DFT results

When the I(i) defect in IrSi (Pnma, #62) (kick-out configuration with I on the Si site, in equilibrium with 1 bar I2, provided no compound precipitates) is calculated with RPBE on rescaled r²SCAN geometries (remark: not checked against measurements; the lowest interstitial has a host atom off its site, which may take a high barrier to reach; the small cell strains the interstitial, raising its energy), the log₁₀ solubility of I (I/host atomic ratio) at 100 °C is -85.0, the log₁₀ solubility of I (I/host atomic ratio) at 400 °C is -49.2 and the log₁₀ solubility of I (I/host atomic ratio) at 800 °C is -32.6.
We ran harmonic transition-state theory on optB88-vdW//rev-vdW-DF2 on the reaction IrCp(CO)2* → IrCp(CO)* + CO* on Ir(111) (remark: the same calculation in rev-vdW-DF2 missed its lab check on barriers; an adsorbate's ring lies on the surface, and has nearly left its metal) and found that its base-10 logarithm of the forward reaction rate constant in s⁻¹ at 200 °C is 10.1, its base-10 logarithm of the forward reaction rate constant in s⁻¹ at 300 °C is 10.7 and its base-10 logarithm of the forward reaction rate constant in s⁻¹ at 400 °C is 11.1.
We ran r²SCAN+rVV10//rev-vdW-DF2 on the reaction Al(CH3)3* → Al(CH3)2* + CH3* on Al-terminated RuAl(100) precovered with 1.9 dmbd per nm² (1.61 nm² cell, dmbd: 2,3-dimethylbutadiene) (remark: this method puts whole depositions too far uphill; the program warned about an electronic state) and found that its energy of reaction with all species adsorbed separately is -0.09 eV.
We ran r²SCAN+rVV10 on a loss peak (mostly the Si-H stretch of SiH bonded to three Si) in the infrared difference spectrum (after less before, reacting groups only, field normal to the surface, 20 cm-1 line width) of the step O-H* + O-HfCl3* → (O)2HfCl2* + HCl (earlier: HfCl4 binds at O-H and loses Cl as HCl) on Si(100)-(2×1) surface made up of H–Si–Si–OH dimers with all OH groups on one side of the row (1.2 nm² surface cell) (remark: not checked against measurements; the product may have lower forms) and found that its integrated IR intensity of a single line as high as the loss peak, per cell is 7.1 km/mol.
When interstitial Mn in zinc-blende GaAs (F-43m) (charge +2, 5 unpaired electrons) is calculated with r²SCAN, the onsite force constant Φ_ii of the manganese atom along any direction is 6.3 eV/Å².
We ran HSE06 on the Cd(Al) defect in α-Al2O3 (charge 0, spin 1/2, about C1 symmetry, nucleus: Cd with 6 O at 2.03 to 2.23 Å, part of the defect, 2.18 Å from the atom with the most spin) (remark: the isotropic part lacks core polarization) and found that its Fermi contact coupling constant of ¹¹¹Cd is 433 MHz and its ¹¹¹Cd dipolar hyperfine constant A_dip (A∥ = A_iso + 2A_dip) is -67.0 MHz.
When Ag on Ta's site in Ta3N5 (Cmcm) (on the 8f site with 6 N neighbours at a mean 2.09 Å) is calculated with r²SCAN, the nearest-neighbor Ag-N distance (charge state -4) is 2.02 Å and the displacement of Ag from the lattice site in charge state -4 is 0.82 Å.
When the Cd(Si) defect in TiSi2 (Cmcm, #63) (lowest-energy inequivalent site) is calculated with r²SCAN (remark: not checked against measurements), the heat of solution of cadmium (references: bulk Cd and bulk Si) is 1.24 eV.
When the band of the symmetric C-H stretch of CH3 bonded to Zn (one mode per cell) at the reacting site after the step Zn(CH3)2(g) + H* → ZnCH3* + CH4(g) (at a surface P atom; with one H on each dimer) on In0.5Ga0.5P(001)-2x2 covered with H (1.3 nm² surface cell) is calculated with PBEsol (remark: the product may have lower forms), the harmonic vibrational wavenumber ν̃ is 2961 1/cm.
We ran r²SCAN+rVV10 on the band of the Si-O stretch of OH bonded to Si (mixed with the motion of the slab's own bonds; one mode per cell) at the reacting site after the step O-H* + (O)2HfCl2* → (O)3HfCl* + HCl (earlier: HfCl4 binds at O-H and loses Cl as HCl, then the grafted group loses Cl as HCl to another O-H) on amorphous SiO2 with 4.1 OH/nm² (1.5 nm² surface cell) (remark: one small patch, and a learned potential made the glass; the product may have lower forms) and found that its relative contribution of the named vibration to the band is 77 %.
When the Li(Hf) defect in t-HfO2 is calculated with DD-RSH-CAM (remark: not converged with the cell's size), the E_ZPL (electron capture, initial charge +2) is 5.82 eV, the Franck-Condon shift d_FC for capture of an electron by a center of charge +2 is 2.79 eV, the vertical emission energy for radiative electron capture by the +2 state is 3.02 eV and the emission bandwidth at room temperature for electron capture by a center of charge +2 is 1.14 eV.
We ran r²SCAN+rVV10 on initially bare rutile SnO2(110), after replacing 3.1 O per nm² by S (1.29 nm² supercell) (remark: from a provisional projection; sensitive to the slab's thickness) and found that its mean ICOHP of the intact Sn–O back bonds before modification, for surface Sn bonded to 1 S of the added atoms is -4.50 eV and its final-state average ICOHP of the unbroken back bonds to O of surface Sn atoms having 1 added S neighbors is -4.40 eV.
We ran LAK on r²SCAN geometries on an O atom (bonded to 3 Ga at 1.84 to 1.96 Å) (the higher in coupling of 2 such) in amorphous Ga2O3 (a-Ga2O3) (pristine structure from quench run 6) (remark: such values missed their lab check; a learned potential made the glass) and found that its ¹⁷O quadrupolar coupling constant C_Q is 5.62 MHz.
When dissociation of adsorbed cyclo[CH(SiI)CHCHCHCH] into adsorbed Cp and adsorbed SiI on Ni/Si-terminated NiSi(010), with axes b < a < c is calculated with rev-vdW-DF2, the r(Si···C) of the scissile bond in the transition structure is 2.62 Å, the imaginary frequency of the transition state (magnitude, rigid slab) is 256 1/cm, the q_Bader(ads) at the TS is -1.10 e and the zero-point energy correction to the forward activation energy is -0.06 eV.
We ran r²SCAN on F at the Σ3 (112) symmetric tilt boundary with a [1-10] tilt axis in fcc copper (segregant areal density 1.6 nm^-2) (remark: this method missed its lab check) and found that its ΔE_seg of the lowest-energy segregation site vs. the most stable bulk Cu site (negative = favourable) is -0.47 eV.
When the transition state in the aqueous cleavage of the Si-C bond of Si(OSiH3)(OH)2-CH3 (a cluster model of a low-k organosilicate) by H3PO4 (3 further explicit waters, etchant at 1 mol/L, direct path with no adduct; at this point: Si-O forms, Si-C breaks and 3 H transfers) is calculated with B3LYP-D4/C-PCM, the interatomic distance r(Si-C) for the bond to the departing group is 2.125 Å, the unsigned wavenumber of the imaginary mode is 1359 1/cm, the length of the forming Si–O bond is 1.825 Å and the angle between the forming bond and the leaving-group bond is 179 deg.
We ran r²SCAN on an O atom (bonded to 2 In and 1 Ga; 3.03 Å from the defect) at interstitial H (charge -1; as H on metal; nearest metals Ga at 1.7 Å, In at 2.3 Å, Ga at 2.9 Å, Ga at 3.2 Å and In at 3.3 Å) in amorphous indium-gallium oxide (3:1 In:Ga) (remark: not checked against measurements; a learned potential made the glass; usually not the lowest form at this charge; without the cell's charged background, about 0.2 eV higher per unit of positive charge; with the core hole its sign may differ) and found that its initial-state contribution to the O 1s binding energy shift from the average over O atoms in the defect-free film is -0.43 eV and its change in the atom's initial-state O 1s binding energy on introducing the defect is 0.16 eV.
We ran r²SCAN on Zn at the coincidence interface of Rh(111) with Ta-terminated WC-type TaN(0001) (one solute atom per 1.00 nm², matched at 16:13 surface cells, rotated by 13.9°, TaN strained by 1.5% and 1.5%) (remark: this method missed its lab check; an idealized interface, with no sites tried inside the TaN; the host has moments that may be an artifact; the conductor would break within itself first) and found that its Rice-Wang strengthening energy per solute atom (positive = strengthening, negative = embrittling), solute remaining on the TaN surface is 0.06 eV and its change in interfacial work of separation ΔW_sep per area, solute on the TaN side after fracture is 0.01 J/m2.
We ran ωB97M-V/SMD//B3LYP-D4 on SiF3–OSi(OH)3 + H2O (aqueous Si–O cleavage, SiO2 cluster model) (no further explicit waters, etchant at 1 mol/L, associative path) (remark: this method missed its lab check) and found that its reactant complex (RC) electronic energy relative to infinitely separated reactants is -22.9 kJ/mol, its TS1 electronic energy relative to the free reactants (Si-O bond forms) is -16.0 kJ/mol, its first-intermediate (adduct) electronic energy relative to the free reactants is -19.5 kJ/mol, its electronic energy change from the isolated reactants to transition state 2 (hydrogen transfer) is 88.3 kJ/mol, its electronic energy ΔE of intermediate 2 (adduct) referenced to the free reactants is 1.4 kJ/mol and its electronic energy of the third transition state (Si–O bond breaking) with respect to the separated reactants is 3.1 kJ/mol.
When the gas-phase reaction Mo(MeCp)(CO)(NO) + Si(OH)(OSiH3)3 → MoH(OSi(OSiH3)3)(MeCp)(CO)(NO) (second reactant: a molecular model of a lone silanol; surface modeled: silica) is calculated with ωB97M-V//ωB97X-D3(BJ), the Eckart-barrier tunneling enhancement factor at the highest saddle point at 100 °C is 1, the Eckart-barrier tunneling enhancement factor at the highest saddle point at 200 °C is 1, the Eckart-barrier tunneling enhancement factor at the highest saddle point at 300 °C is 1 and the Eckart-barrier tunneling enhancement factor at the highest saddle point at 400 °C is 1.
When ferroelectric orthorhombic (Pca2_1) Hf0.5Zr0.5O2(111) sandwiched between short-circuited Ir(111) electrodes (6 cation planes thick, ordered alloy, fcc Ir strained to fit the film, abrupt single-domain model, polarization counted from cubic fluorite, with 1/2 O added for each outermost cation at its top interface, polarized away from the top interface) is calculated with r²SCAN+rVV10 (remark: not checked against measurements), the Δ(E_CBM − E_F) at the top interface relative to the stoichiometric termination is 0.78 eV.
We ran r²SCAN+rVV10 on polar orthorhombic (Pca21) HfO2 with La on 6.25% of the cation sites and Nb on 6.25% of the cation sites ((001) film, 0% biaxial strain, Hf28La2Nb2O64 SQS cell, homogeneous polarization switching via the tetragonal phase) and found that its volume per cation site at the transition state is 33.82 Å³ and its theoretical band gap E_g (at the transition state) is 3.64 eV.
When a self-supporting film (orientation (111), thickness 0.49 nm) of AlNb3 (Pm-3n, #223) (7 atomic layers, symmetric Al termination) is calculated with r²SCAN, the density of states at the Fermi level is 0.922 states/(eV atom).
We ran r²SCAN on a Zn atom (neighbours O at 1.90, 1.94, 1.98 and 2.11 Å; nearest metal Zn at 2.92 Å; 2.33 Å from the defect) at interstitial H (charge +1; as a hydroxyl; nearest metals Zn at 2.3 Å, Zn at 2.4 Å, Zn at 2.4 Å, Ga at 2.6 Å and Zn at 3.1 Å) in amorphous gallium-zinc oxide (1:5 Ga:Zn) (remark: not checked against measurements; a learned potential made the glass; includes a lasting rearrangement of the glass; without the cell's charged background, about 0.2 eV higher per unit of positive charge; with the core hole its sign may differ) and found that its initial-state contribution to the Zn 1s binding energy shift from the average over Zn atoms in the defect-free film is -0.03 eV and its change in the atom's initial-state Zn 1s binding energy on introducing the defect is 0.64 eV.
When an Al atom (bonded to 4 O at 1.71 to 1.86 Å; 4.5 Å from the defect's centre; 3.2 Å into the amorphous Al2O3 from the interface) at a Si dangling bond (backed by two Si and one O) (charge 0; spin moment 1 μB; 0.6 Å into the Si from the interface) in a stack of Al2O3-on-silicon system with (001) substrate orientation is calculated with r²SCAN ΔSCF on HSE06 geometries (remark: atoms' shifts narrowly missed their lab check; one small model of the interface; the mean of any spin-split line; the frozen core made Al's shifts 12% off in test molecules), the Al 2p binding energy shift relative to the average inside the defect-free amorphous Al2O3 is -0.80 eV.
We ran r²SCAN+rVV10 on the ligand transfer F* + Hacac → acac* + HF, which hands acac to a top Al atom (originally bonded to 5 F) on α-AlF3(11-20) (1.39 nm² cell) (remark: the product has a lower form) and found that its ΔZPE of reaction (separated reactants → separated products) is -0.09 eV.
When the Sb primary knock-on atom (PKA) in Sb2Te3 (tetradymite structure, PKA bonded to 6 Te, 140-atom supercell at 0 K, r2SCAN+rVV10 lattice, recoil along [-0.38 -0.62 1 0.15], 31° from the nearest bond direction, impact parameter 1.5 Å with the Te atom 2.6 Å ahead, single trajectory at 7.57 eV recoil energy) is calculated with r²SCAN molecular dynamics, the displacement of the primary knock-on atom from its lattice site at 8.04 fs is 0.28 Å, the displacement of the primary knock-on atom from its lattice site at 11.33 fs is 0.39 Å, the displacement of the primary knock-on atom from its lattice site at 18.08 fs is 0.61 Å, the displacement of the primary knock-on atom from its lattice site at 25.28 fs is 0.83 Å, the displacement of the primary knock-on atom from its lattice site at 38.17 fs is 1.15 Å and the displacement of the primary knock-on atom from its lattice site at 55.1 fs is 1.42 Å.
We ran PBEsol on r²SCAN geometries on O on N's site (0.9 Å outside the electrode's outer plane; nearest its centre are O at 0.0 Å, Hf at 2.1 Å and Ta at 2.2 Å) in a stack of TaN(001)/a-HfO2/TaN(001) (+4.8 O/nm²) (remark: atoms' shifts narrowly missed their lab check; one small model of the interface; the stack has a lower, rebuilt form) and found that its initial-state Hf 4f XPS shift produced by the defect at a single atomic site 2.1 Å from its center is -0.39 eV, its initial-state Ta 4f core-level shift (CLS) in binding energy due to the defect for a single atom at 2.2 Å from its centre (lower in value of 2 inequivalent sites there) is -0.10 eV, its change in Ta 4f binding energy on introducing the defect (initial-state model, single atom, higher in value of 2 kinds of site 2.2 Å from the defect centre) is 0.04 eV, its initial-state Ta 4f XPS shift produced by the defect at a single atomic site 2.3 Å from its center is -0.04 eV, its initial-state contribution to the defect-induced O 1s binding-energy shift ΔE_B, averaged over 2 atoms 2.6 Å from the defect center (algebraically lower of 2 distinct shifts at that distance) is -0.29 eV and its defect-induced O 1s XPS binding energy shift in the initial-state approximation, averaged over the 2 atoms forming the higher-valued of 2 sets located 2.6 Å from the center of the defect is 0.01 eV.
When V_O + N near the interface of a-SiO2 on a-InGaZnO4 (a-SiO2 side of interface 1, d = 5.6 Å) is calculated with HSE06 (remark: one site in one model; this method missed its lab check), the isotropic HFCC (14N) of the atom with the largest spin population, charge state +3 is 46.7 MHz.
We ran r²SCAN+rVV10//rev-vdW-DF2 on SiCHCH2* → CH2CH* + Si* on η2-CuAl(001) (Al/Cu-terminated, axis convention b < c < a) (remark: not checked against measurements) and found that its energy of reaction with all species adsorbed separately is -0.06 eV.
When the reaction Si-O + NH3 → Si-NH2 + H-O of one molecule with one Si-O bond in amorphous Zn2SiO4 (at one 1.63 Å bond picked for a low transition state, with the attacked Si bonded to 4 O, and the leaving O to 1 Si and 2 Zn at angles of 112° and 141° to the bond) is calculated with r²SCAN+rVV10 (remark: a learned potential made the glass; other bonds change too; includes a lasting rearrangement of the glass), the ZPE(pre-reaction complex) − ZPE(free molecule) − ZPE(empty glass) is 0.17 eV.
We ran PBEsol ΔSCF on HSE06 geometries on an O atom (bonded to 3 Zr at 2.01 to 2.19 Å; 2.5 Å from the defect's centre; 0.7 Å into the amorphous ZrO2 from the interface) at an O vacancy (charge 0; 1.9 Å into the amorphous ZrO2 from the interface) in a stack of amorphous Al2O3 with an amorphous ZrO2 overlayer (remark: atoms' shifts narrowly missed their lab check; one small model of the interface) and found that its O 1s core-level shift relative to the same atom in the defect-free structure is 0.05 eV, its O 1s chemical shift due to initial-state effects, relative to the same atom in the defect-free system is 0.17 eV and its final-state term of ΔE_B(O 1s) relative to the same atom in the defect-free model is -0.12 eV.